Simulation summary

crystal  symmetry  functional  result
orthorhombic Ti₄MoCo  Cmmm, No. 65  r²SCAN  average volume per atom 16 Å^3/atom
monoclinic AgGa(SeO₄)₂  C2/m, No. 12  r2SCAN+rVV10  magnetic moment per atom 0.0 μ_B/atom